{"formula": "TiWC", "sg": "I4₁md, No. 109", "xc": "DFT-HSE06", "enthalpy of formation [eV atom⁻¹]": -0.48}